First-principles data

HISS gives interstitial F in amorphous In-Zn oxide (In:Zn = 5:1) (at a site where it rests at charge -1 as a fluoride ion, with F bonded to In at 2.18 Å, In at 2.21 Å, In at 2.23 Å, Fermi level at the conduction band minimum, against ½F2) (remark: a learned potential made the glass; not checked against measurements; one site in one model) a formation energy (charge -1) of -3.80 eV.
r2SCAN meta-GGA gives Cl-doped Σ9 (221)[1-10] symmetric tilt grain boundary of fcc Cu (area per solute atom of 0.77 nm²) (remark: not checked against measurements) a free-surface segregation energy from a substitutional site in bulk Cu (negative if bound) (solute at its most stable site on either fracture surface) of -4.08 eV.
HSE06 on r²SCAN geometries gives an In atom (bonded to 5 O; 3.59 Å from the defect) at interstitial H (charge -1; as a hydroxyl; nearest metals Zn at 2.3 Å, Zn at 2.5 Å, Ga at 2.6 Å, Zn at 2.6 Å and Ga at 2.7 Å) in amorphous InGaZnO4 (a-InGaZnO4) (remark: such values missed their lab check, which had only other elements; a learned potential made the glass; metals trap two of the electrons, and in HSE06 such forms are almost never as stable as charge +1; the sign means little, as η is near 1) a quadrupole coupling C_Q of ¹¹⁵In of -223 MHz.
As measured, Si (Fd-3m) has a defect level below the conduction band of 0.35 eV (for Re, donor, probably interstitial) and a defect level below the conduction band of 0.35 eV (for Re, donor, interstitial, DLTS). DD-r²SCAN predicts that the point defect Re_i in Si (total magnetic moment 0 μB for q = +1 and 1 μB for q = 0) has a transition level above valence band (+1/0) of 0.71 eV and a transition level below conduction band (+1/0) of 0.44 eV.